Computed values

r²SCAN on HSE06 geometries gives Mg$_{Al}$-Zr$_{Al}$ in α-Al$_{2}$O$_{3}$ (R$\bar{3}$c) (charge -1, spin 1/2, about C1 symmetry, nucleus: O with 2 Al at 1.78 to 1.89 Å, 1 Mg at 1.98 Å and 1 Zr at 2.15 Å, 2.15 Å from the atom with the most spin) a ¹⁷O C$_{Q}$ of 1.89 MHz and a local spin population from Voronoi analysis of 0.039 electrons.

r²SCAN+rVV10 gives a gain peak (mostly the symmetric N-H stretch of weakly hydrogen-bonded NH2 bonded to Hf and Si) in the infrared difference spectrum (after less before, reacting groups only, field normal to the surface, 20 cm-1 line width) of the step N-H* + HfCl4 → N-HfCl3* + HCl on α-cristobalite SiO$_{2}$(101) with a surface NH$_{2}$ density of 4.9 nm⁻² (simulation cell of 1.6 nm²) (remark: not checked against measurements; one of several forms of this termination; the product may have lower forms) an IR band strength gained per cell, quoted for a single line with the same peak height of 1.1 km/mol.

hybrid DFT (HSE06) predicts that a Ga vacancy near the interface of pseudomorphic Al0.25Ga0.75N on GaN(0001) (1.6 Å into the GaN from interface 2, the N face, (000-1), of GaN against Al0.25Ga0.75N, at a site bonded to 4 N) (remark: one site in one model) has a net magnetic moment (spin only) in charge state -1 of 2 μB, a smallest N-N interatomic distance across the vacant site (charge state -1) of 3.46 Å and a Hirshfeld spin on the main spin-bearing atom, N, q = -1 of 0.74 μB.

LDA on r²SCAN+rVV10 geometries gives an unsupported 6-cation-layer ZrO$_{2}$ ($\bar{1}$11) slab cleaved from the monoclinic P21/c phase (with 2 H2O taken up on each face, doped with 1 La for Zr and 1 interstitial H per 44 Å² cell, dopants in the outermost cation layer) (remark: not checked against measurements; sensitive to the arrangement of H) a change in vacuum-level discontinuity on dopant incorporation (surface near the dopants minus remote surface) of -0.61 eV.

r²SCAN+rVV10 predicts that a Si atom (in H3OSi; bonded to 2 H and O, and to 2 O of the surface) of the adsorbed product of the step O-SiH2(NEt2)* + H2O → O-SiH2(OH)* + HNEt2 (earlier: SiH2(NEt2)2 binds at O-H and loses NEt2 as HNEt2) on hydroxylated monoclinic HfO2(-111), with 2.3 terminal OH and 2.3 bridging OH per nm² (coverage 0.76 per nm²) (remark: the product may have lower forms) has a shortest Si–H bond of 1.49 Å, a length of the longest silicon–hydrogen bond of 1.65 Å, an internuclear distance of the silicon-oxygen bond of 1.75 Å, a shortest adsorbate–surface Si–O distance of 1.64 Å, a maximum Si–O bond distance to the substrate of 1.76 Å and a height above the topmost non-hydrogen atom of the adsorbate-free surface of 0.3 Å.

hybrid DFT (HSE06) predicts that N$_{Si}$-S$_{Si}$ in c-Si (charge 0, spin 1/2, about C3v symmetry, nucleus: N with 3 Si at 1.83 Å, part of the defect, 4.48 Å from the atom with the most spin) (remark: the cell is far too small for this state; sensitive to the k-mesh) has a p-orbital spin population in the atom's PAW sphere of 0.003 electrons.

DFT (r2SCAN) predicts that monoclinic P21/c ZrO$_{2}$ co-doped with Ga (9.38%) and V (9.38%) on the cation sublattice (zero external stress, random alloy modelled by one Zr$_{26}$Ga$_{3}$V$_{3}$O$_{64}$ SQS) has a direction-averaged clamped-strain static permittivity of 22.4, a lowest principal low-frequency permittivity at constant strain, electronic plus ionic of 17.3, an intermediate principal clamped static permittivity ε^S of 23.7 and a largest principal static dielectric constant at fixed strain of 26.3.

r²SCAN+rVV10 gives the reaction AlCH3(g) + H* → AlH(CH3)* (insertion in a surface bond) at a surface N atom on AlN(000$\bar{1}$) covered with H (H atop 3 of 4 outermost atoms, 1.00 nm² lateral cell) (remark: not checked against measurements) an intrinsic activation energy (adsorbed state to transition state) of 0.82 eV, a transition-state energy relative to the separated reactants of -0.87 eV and an E$_{a}$ (reverse) of 2.18 eV.

DFT (r2SCAN) gives a Zn atom (bonded to 4 O; 3.64 Å from the defect) at interstitial H (charge -1; as H on metal; nearest metals Zn at 1.6 Å, Zn at 1.6 Å, Zn at 2.8 Å, Zn at 2.9 Å and Zn at 3.2 Å) in amorphous Ga-Zn mixed oxide with a molar Ga-to-Zn ratio of 1:5 (remark: such values missed their lab check; a learned potential made the glass; usually not the lowest form at this charge; includes a lasting rearrangement of the glass) a ⁶⁷Zn NMR quadrupolar coupling parameter C_Q of 30.0 MHz and a quadrupole asymmetry parameter η of 0.48.

PBEsol on HSE06 geometries predicts that an N vacancy (charge +3; 0.8 Å into the Al0.25Ga0.75N from the interface at the N face (000-1) of Al0.25Ga0.75N; nearest its centre are Ga at 2.3 Å, Ga at 2.3 Å and Ga at 2.4 Å) in a stack of Si3N4 on the polar faces of Al0.25Ga0.75N (remark: atoms' shifts narrowly missed their lab check; one small model of the interface) has a mean defect-induced chemical shift of the nitrogen 1s binding energy (initial state, 2 atoms at 3.1 Å from the defect centre) of 1.38 eV, a defect-induced Ga 2p core-level binding-energy shift without final-state effects, for an individual atom 3.1 Å from the defect centre of 1.14 eV, a defect-induced ΔE$_{B}$(N 1s) (initial state, one atom 3.2 Å from the defect center, 3rd highest of 3 distinct values there) of 1.24 eV, a defect-induced initial-state N 1s binding-energy shift for one atom 3.2 Å from the defect center (2nd highest value among 3 site types at that distance) of 1.34 eV, an initial-state N 1s binding-energy shift caused by the defect (mean over 2 atoms 3.2 Å from the defect's centre, the highest in value of 3 sorts there) of 1.45 eV and a defect-induced N 1s XPS binding energy shift in the initial-state approximation, averaged over the 2 atoms forming the lower-valued of 2 sets located 3.3 Å from the center of the defect of 1.15 eV.

r²SCAN+rVV10 predicts that the band of the bend of SiH bonded to Cl and two Rh (the higher in wavenumber of 2 such; one mode per cell) at the reacting site before the step SiH2Cl* → SiH2* + Cl* (earlier: SiH2Cl2 dissociates at its bond to Cl) on bare (111)-oriented Rh (simulation cell of 1.0 nm²) (remark: such values missed their lab check in r2SCAN+rVV10) has a harmonic vibrational wavenumber ν̃ of 746 cm⁻¹ and a harmonic band position after H → D exchange of 541 cm⁻¹.

LC-ωPBE-D3(BJ)/SMD//B3LYP-D4 predicts that the Zr-O cleavage reaction in the wet etch of Zr silicate by aqueous HF$_{2}$⁻ (model cluster ZrF$_{3}$-OSi(OH)$_{3}$) (3 added explicit waters, c(etchant) = 1 mol/L, via initial addition of the new group to the metal) (remark: this method missed its lab check; includes the metal's uptake of water; the metal may hold too few waters; forms with a further bridge, which can be much lower, were left out) has a ΔG$_{TS4}$ relative to the sum of the isolated reactants (Zr-O scission, T = 25 °C) of -78.8 kJ mol⁻¹ and a Gibbs free energy of the product complex relative to the separated reactants at 25 °C of -118.2 kJ mol⁻¹.

DFT (r2SCAN) predicts that substitutional zirconium on an molybdenum site in a-MoN (sample mean, one value per site) (remark: not checked against measurements; a learned potential made the glass; the glass settled further at some sites; sites were chosen for an easy hop of the host's atom) has a vacancy-mediated migration barrier into an adjacent Mo vacancy of 0.73 eV.

ωB97M-V//r²SCAN+rVV10 predicts that the etch step (*N)2(*NH)SiF + HF(g) + NH3(g) → (*N)(*NH)SiF2 + *NH + NH3(g) (HF breaking the Si-N back bond (to *N), with NH3 as the proton's relay) on Si$_{3}$N$_{4}$(0001) (β phase) covered by NH$_{2}$ at 6.0 per nm² and NH at 6.0 per nm² (cell area 1.50 nm²) (remark: not checked against measurements; a proton is already shared or passed in the adsorbed state) has a coadsorption energy of the two molecules before reaction (negative = bound) of -1.06 eV.

ωB97M-V/SMD//B3LYP-D4 gives the aqueous oxidation of the Si-Si bond of Si(SiH3)2F-SiH3 (a cluster model of silicon) by H2O2 with HF (3 further explicit waters, etchant at 1 mol/L, its parts already together, multistep oxidation) (remark: this method missed its lab check; the change with temperature is unreliable) a free energy of activation ΔG$_{act}$ (80 °C, max. rise from reactants or any prior minimum) of 98.1 kJ mol⁻¹ and a base-10 logarithm of the per-bond Eyring rate in s⁻¹ at 80 °C and a pre-associated etchant concentration of 1 mol L⁻¹ of -1.6.

transition-state theory on PBEsol with r²SCAN+rVV10's prefactor predicts that a single Al atom adsorbed on the Au(111) surface at a biaxial tensile strain of 1.5% (remark: not checked against measurements; the adatom is metastable, as it's lower once it enters or rearranges the surface; only a scale, as the barrier is under 3 kT) has a k$_{hop}$ per path along the easiest direction (T = 100 °C) of 3.9e+11 s⁻¹, a k$_{hop}$ per path along the easiest direction (T = 250 °C) of 8.1e+11 s⁻¹ and a k$_{hop}$ per path along the easiest direction (T = 400 °C) of 1.2e+12 s⁻¹.

r²SCAN with half a core hole gives an O atom (neighbours Ga at 1.83 Å (which has 4 O), Zn at 1.88 Å (3 O), Zn at 1.90 Å (3 O); 3.28 Å from the defect) at an O vacancy (charge 0; the missing O was bonded to 1 In and 2 Zn; nearest metals In at 1.7 Å, Zn at 1.7 Å, Zn at 2.9 Å, Ga at 3.1 Å and Ga at 3.3 Å) in reduced-density amorphous InGaZnO$_{4}$ (ρ = 5.24 g cm⁻³) (broadened by 1 eV, energy scale aligned to the experimental peak of ZnO) (remark: not checked against measurements; a learned potential made the glass) an O K-edge σ$_{abs}$ at peak 1 of 3 of 1.17 Mb, a cross section at the 2nd of 3 maxima in the O K-edge NEXAFS of 1.24 Mb and an O K-edge XANES peak cross-section (peak 3 of 3) of 0.81 Mb.

r²SCAN molecular dynamics predicts that the recoil ejection of O from the surface of fluorinated rutile SnO2(110), with 4.7 terminal F and 4.7 bridging F per nm² (T = 0 K, cell area A = 1.29 nm², E$_{recoil}$ = 9.171 eV, outward and ⊥ surface, O bound to 3 substrate Sn atoms, height −2.02 Å relative to the topmost atom, single trajectory) has a maximum restoring force on the O atom of 7.16 eV/Å, a height gained by the oxygen atom at the force maximum of 1.42 Å, an off-normal flight angle at the point of O escape of 26 deg, an E$_{kin}$,∥(O) on clearing the surface of 0.21 eV, a kinetic energy E$_{k}$ of the slab as the oxygen atom comes free of the surface of 0.42 eV and a max. displacement in the slab as the O gets clear of 0.52 Å.

LAK on r²SCAN geometries predicts that an O atom (bonded to 3 Ga; 3.67 Å from the defect) at an O vacancy (charge +2; the missing O was bonded to 3 Ga; nearest metals Ga at 1.7 Å, Ga at 1.9 Å, Ga at 2.5 Å, Ga at 3.3 Å and Zn at 3.3 Å) in amorphous Ga-Zn oxide (Ga:Zn = 2:1) (remark: such values missed their lab check; a learned potential made the glass; includes a lasting rearrangement of the glass) has a ¹⁷O quadrupole coupling C_Q (eQV_zz/h) of 3.37 MHz.

binary-encounter-Bethe (BEB) theory on G0W0 levels//ωB97X-D3(BJ) gives gaseous NbMe3 (name: trimethylniobium) (remark: not checked against measurements) an electron-impact total ionization cross section (TICS) at 8 eV of 0.209 Å², an electron-impact total ionization cross section (TICS) at 10 eV of 0.844 Å², an electron-impact total ionization cross section (TICS) at 12 eV of 2.05 Å², an electron-impact total ionization cross section (TICS) at 15 eV of 4.26 Å², an electron-impact total ionization cross section (TICS) at 20 eV of 8.20 Å² and an electron-impact total ionization cross section (TICS) at 30 eV of 13.2 Å².

optB88-vdW//rev-vdW-DF2 gives the reaction CoCp2* → Co(Cp)* + (Cp)* on Co/Si-terminated CoSi(100) precovered with 1.9 (Cp) per nm² (A = 1.56 nm²) (remark: the same calculation in rev-vdW-DF2 missed its lab check on clean surfaces' barriers; a lower path may have been missed; DFT didn't follow the whole path) a forward barrier E$_{a}$,fwd, referenced to the adsorbed reactant of 1.70 eV and a transition-state energy referenced to the vapor-phase reactant of 0.23 eV.

RPBE//r²SCAN+rVV10 gives the etch step *GaCl + *N + HF(g) + HF(g) → *GaCl-F + *N-H + HF(g), where F is shared with Ga and Ga (HF splitting its H-F bond over GaCl and N, with a second HF as the proton's relay) on Cl-covered GaN(0001) having three Cl atoms for each four uppermost Ga (N site, starting N-Ga bonds (Å): 1.93, 1.94, 1.95, 1.98, cell 1.05 nm²) (remark: not checked against measurements; a higher saddle may lie on the way; other bonds change too; the polar slab has an unscreened field; the product isn't quite the equation's; the saddle covers only a later part of the step; the saddle covers only part of the step) an E$_{a}$,reverse relative to an intermediate of 0.78 eV.

HSE06 (relaxed in HSE06) + transition-state theory with r²SCAN prefactors predicts that interstitial hydrogen in amorphous indium gallium oxide (In:Ga = 3:1) (structure 1, 180 atoms per cell) (remark: a learned potential made the glass; the activation energy is too high, to judge by measurements) has a log10 of the diffusion pre-exponential factor D$_{0}$ in cm²/s, charge state +1, 100 to 400 °C of -1.1.

transition-state theory on r²SCAN+rVV10 gives one N2 molecule in GeS$_{2}$ in the amorphous state (one amorphous cell, at the diffusion path's bottleneck, nearest atom 2.48 Å from its center in the gas-free matrix, minimum penetrant–matrix distance N–S 2.76 Å) (remark: not checked against measurements; a learned potential made the glass; one of the path's saddles is unconfirmed, so the barrier may be too low; uncertain by an order of magnitude or more; a real film may be far more permeable) a common logarithm of that cell's permeation coefficient in mol/(m s Pa) for a dilute gas at 25 °C of -23.8, a common logarithm of that cell's permeation coefficient in mol/(m s Pa) for a dilute gas at 200 °C of -20.4 and a common logarithm of that cell's permeation coefficient in mol/(m s Pa) for a dilute gas at 400 °C of -18.6.